Computed values

HSE06//r²SCAN+rVV10 predicts that the reaction I(g) → I(surface) on bare buckled-dimer Ge(100), p(2×2) cell, following iodine adsorption to 7.8 × 10¹⁴ cm⁻² (1.28 nm² cell) (remark: r2SCAN+rVV10 missed its lab check on metals; a rebuilt layer, which a real surface needn't reach) has an average reaction energy from zero to this coverage of -2.04 eV.